DFT results

## Mn substituting for Al at the Σ9 (221)[1-10] symmetric tilt grain boundary in CsCl-type NiAl, substituting for Al 2.3 Å from the boundary plane, one solute atom per 0.74 nm²
r2SCAN meta-GGA results
remark: not checked against measurements
segregation energy from a substitutional site in bulk NiAl (negative if bound): 0.05 eV

## *CH₂CH(CH)O → *CHCH(CH)O + *H over Ir(100)
optB88-vdW//rev-vdW-DF2 results
remark: not checked against measurements
reaction energy (each species adsorbed separately): 0.03 eV